[transition-state theory on rev-vdW-DF2//r2SCAN+rVV10] amorphous SiO2 with 4.1 OH per 100 Å² of surface, reaction O-H* + Hf(MeCp)2Me(OMe) → O-Hf(MeCp)2Me* + MeOH (Hf(MeCp)2Me(OMe) = methoxo(methyl)bis(methylcyclopentadienyl)hafnium), 1.45 nm² cell, gas at 10 Pa (remark: this method missed its lab check on sticking probabilities; one patch of a glass that a learned potential made; the reference surface relaxed to a lower form; the slab has a lower form): log10 of the net rate per site in s⁻¹, ignoring competing reactions (150 °C) = 2.0, log10 of the net rate per site in s⁻¹, ignoring competing reactions (250 °C) = 1.1, log10 of the net rate per site in s⁻¹, ignoring competing reactions (350 °C) = 0.2, log10 of the net rate per site in s⁻¹, ignoring competing reactions (450 °C) = -0.5
[transition-state theory on HSE06-D3(BJ)//r2SCAN+rVV10] amorphous Ta2O5 with 4.7 OH per 100 Å² of surface, reaction MoCl5 → MoCl4* + Cl* at a full inhibitor layer of acetic acid (bound by AcOH + OH* → C2H3O2* + H2O; 3.9 per nm²), 1.27 nm² cell, gas at 10 Pa (remark: not checked against measurements; a lower path may exist; from a constrained structure, not a true saddle; one patch of a glass that a learned potential made; the product can fall back, so it assumes a further step that takes 1 s; the reference layer relaxed to a lower form; the slab has a lower form; the top may be a constrained point on the way into the layer; with estimated vibrations): log10 of the net rate per site in s⁻¹, ignoring competing reactions (250 °C) = -4.6, log10 of the net rate per site in s⁻¹, ignoring competing reactions (400 °C) = -6.0, log10 of the net rate per site in s⁻¹, ignoring competing reactions (550 °C) = -7.3
[transition-state theory on rev-vdW-DF2//r2SCAN+rVV10] clean W(110) surface, reaction C5H13O2Si* + H2O → C5H14O2Si + OH* at a full inhibitor layer of trimethoxy(propyl)silane (bound by Si(nPr)(OMe)3 → SiC5H13O2* + CH2O* + ½ H2; 2.0 per nm²), 1.48 nm² cell, gas at 10 Pa (remark: r2SCAN+rVV10 missed its lab check on layers' densities and losses; a higher saddle may lie on the way; the loss may only thin the layer; the reference surface relaxed to a lower form): log10 of the net rate per site in s⁻¹, ignoring competing reactions (150 °C) = 1.5, log10 of the net rate per site in s⁻¹, ignoring competing reactions (250 °C) = 1.5, log10 of the net rate per site in s⁻¹, ignoring competing reactions (350 °C) = 1.4, log10 of the net rate per site in s⁻¹, ignoring competing reactions (450 °C) = 1.4
[transition-state theory on r2SCAN+rVV10] clean Mo(110) surface, reaction Hf(NMe2)4 → Hf(NMe2)3* + NMe2* (Hf(NMe2)4 = tetrakis(dimethylamido)hafnium) at a full inhibitor layer of ethanol (bound by EtOH → C2H5O* + ½ H2; 5.9 per nm²), 1.54 nm² cell, gas at 10 Pa (remark: not checked against measurements; a product has no bond to the surface, and might desorb; the product can fall back, so it assumes a further step that takes 1 s; with estimated vibrations): log10 of the net rate per site in s⁻¹, ignoring competing reactions (150 °C) = -35.9, log10 of the net rate per site in s⁻¹, ignoring competing reactions (250 °C) = -32.7, log10 of the net rate per site in s⁻¹, ignoring competing reactions (350 °C) = -30.5
[transition-state theory on optB88-vdW//r2SCAN+rVV10] amorphous TiO2 with 4.1 OH per 100 Å² of surface, reaction MoF6 → MoF5* + F*, 1.46 nm² cell, gas at 10 Pa (remark: r2SCAN+rVV10 missed its lab check on sticking probabilities; a lower path may exist; one patch of a glass that a learned potential made; the product can fall back, so it assumes a further step that takes 1 s): log10 of the net rate per site in s⁻¹, ignoring competing reactions (150 °C) = 0.7, log10 of the net rate per site in s⁻¹, ignoring competing reactions (250 °C) = -1.8, log10 of the net rate per site in s⁻¹, ignoring competing reactions (350 °C) = -3.5, log10 of the net rate per site in s⁻¹, ignoring competing reactions (450 °C) = -4.7
[transition-state theory on rev-vdW-DF2//r2SCAN+rVV10] clean Ru(0001) surface, reaction AlMe2(OiPr) → AlMe(OiPr)* + Me* (AlMe2(OiPr) = isopropoxodimethylaluminium) at a full inhibitor layer of acetylacetone (enol) (bound by Hacac → C5H7O2* + ½ H2; 2.5 per nm²), 1.57 nm² cell, gas at 10 Pa (remark: not checked against measurements; the inhibitors move aside, over an unknown barrier; the product can fall back, so it assumes a further step that takes 1 s; with estimated vibrations): log10 of the net rate per site in s⁻¹, ignoring competing reactions (150 °C) = -6.4, log10 of the net rate per site in s⁻¹, ignoring competing reactions (250 °C) = -8.0, log10 of the net rate per site in s⁻¹, ignoring competing reactions (350 °C) = -9.2
[transition-state theory on r2SCAN+rVV10] amorphous Si3N4 functionalized with fluorine at 4.3 atoms/nm² and NH at 4.3 groups/nm², reaction MoCl5 → MoCl4* + Cl* (opening one of the surface's Si-N bonds), 1.16 nm² cell, gas at 10 Pa (remark: this method missed its lab check on sticking probabilities; its edge-sharing tetrahedra may be unusually reactive; one patch of a glass that a learned potential made; the product can fall back, so it assumes a further step that takes 1 s; the slab has a lower form; with estimated vibrations): log10 of the net rate per site in s⁻¹, ignoring competing reactions (150 °C) = -3.0, log10 of the net rate per site in s⁻¹, ignoring competing reactions (250 °C) = -5.0, log10 of the net rate per site in s⁻¹, ignoring competing reactions (350 °C) = -6.4, log10 of the net rate per site in s⁻¹, ignoring competing reactions (450 °C) = -7.4
[transition-state theory on r2SCAN+rVV10] amorphous HfO2 with 6.7 OH per 100 Å² of surface, reaction C4H10O3P* + H* → BuPO3H2 at a full inhibitor layer of butylphosphonic acid (bound by BuPO3H2 + OH* → PC4H10O3* + H2O; 3.3 per nm²), 1.19 nm² cell (remark: this method missed its lab check on layers' densities and losses; an unconfirmed saddle; one patch of a glass that a learned potential made; other bonds change too; the loss may only thin the layer; with estimated vibrations): log10 of the net rate per site in s⁻¹, ignoring competing reactions (150 °C) = -25.6, log10 of the net rate per site in s⁻¹, ignoring competing reactions (250 °C) = -16.7, log10 of the net rate per site in s⁻¹, ignoring competing reactions (350 °C) = -10.6, log10 of the net rate per site in s⁻¹, ignoring competing reactions (450 °C) = -6.2
[transition-state theory on rev-vdW-DF2//r2SCAN+rVV10] clean Cu(111) surface, reaction C4H9S* → C4H9* + S* at a full inhibitor layer of butanethiol (bound by BuSH → C4H9S* + ½ H2; 6.1 per nm²), 1.48 nm² cell (remark: r2SCAN+rVV10 missed its lab check on layers' densities and losses; the product can fall back, so it assumes a further step that takes 1 s; the products may lie far above their lowest places): log10 of the net rate per site in s⁻¹, ignoring competing reactions (150 °C) = -15.4, log10 of the net rate per site in s⁻¹, ignoring competing reactions (250 °C) = -12.4, log10 of the net rate per site in s⁻¹, ignoring competing reactions (350 °C) = -10.4, log10 of the net rate per site in s⁻¹, ignoring competing reactions (450 °C) = -9.0
[transition-state theory on r2SCAN+rVV10] bare TiN(100), reaction Mo(NtBu)2(NMe2)2 → Mo(NtBu)2(NMe2)* + NMe2* (Mo(NtBu)2(NMe2)2 = bis(tert-butylimido)bis(dimethylamido)molybdenum) at a full inhibitor layer of pyridine (bound by pyridine → C5H4N* + ½ H2; 4.5 per nm²), less one molecule per cell,, 1.78 nm² cell, gas at 10 Pa (remark: not checked against measurements; a product has no bond to the surface, and might desorb; from a constrained structure, not a true saddle; the product can fall back, so it assumes a further step that takes 1 s; with estimated vibrations): log10 of the net rate per site in s⁻¹, ignoring competing reactions (150 °C) = -22.8, log10 of the net rate per site in s⁻¹, ignoring competing reactions (250 °C) = -22.1, log10 of the net rate per site in s⁻¹, ignoring competing reactions (350 °C) = -21.6
[transition-state theory on optB88-vdW//r2SCAN+rVV10] amorphous Al2O3 with 7.2 OH per 100 Å² of surface, reaction [CH3O3S]* + Mo(CO)6 → [CH3O3S]Mo(CO)5* + CO at a full inhibitor layer of methanesulfonic acid (bound by MeSO3H + OH* → CH3SO3* + H2O; 3.6 per nm²), 1.11 nm² cell, gas at 10 Pa (remark: not checked against measurements; one patch of a glass that a learned potential made; the slab has a lower form; with estimated vibrations): log10 of the net rate per site in s⁻¹, ignoring competing reactions (150 °C) = -9.4, log10 of the net rate per site in s⁻¹, ignoring competing reactions (250 °C) = -7.4, log10 of the net rate per site in s⁻¹, ignoring competing reactions (350 °C) = -6.0
[transition-state theory on r2SCAN+rVV10] clean C54-TiSi2(001), reaction MoCl5 → MoCl5* (between the inhibitors) at a full inhibitor layer of butylphosphonic acid (bound by BuPO3H2 → PC4H10O3* + H*; 3.8 per nm²), 1.57 nm² cell, gas at 10 Pa (remark: not checked against measurements; each molecule is taken to wait as the bound ion; from a constrained structure, not a true saddle; the adsorbed precursor is ionized, so this holds only at about one per cell; the product can fall back, so it assumes a further step that takes 1 s; the slab has a lower form; the top may be a constrained point on the way into the layer; with estimated vibrations): log10 of the net rate per site in s⁻¹, ignoring competing reactions (250 °C) = -4.8, log10 of the net rate per site in s⁻¹, ignoring competing reactions (400 °C) = -4.3, log10 of the net rate per site in s⁻¹, ignoring competing reactions (550 °C) = -4.6
[transition-state theory on rev-vdW-DF2//r2SCAN+rVV10] unpassivated, adsorbate-free p(2x2) Si(100) with asymmetric surface dimers, reaction B2H6 → B2H5* + H*, 1.18 nm² cell, gas at 10 Pa (remark: this method missed its lab check on sticking probabilities; a by-product's leaving isn't counted; a lower path may exist; other bonds change too; the product can fall back, so it assumes a further step that takes 1 s): log10 of the net rate per site in s⁻¹, ignoring competing reactions (150 °C) = 4.3, log10 of the net rate per site in s⁻¹, ignoring competing reactions (250 °C) = 3.0, log10 of the net rate per site in s⁻¹, ignoring competing reactions (350 °C) = 0.7, log10 of the net rate per site in s⁻¹, ignoring competing reactions (450 °C) = -1.0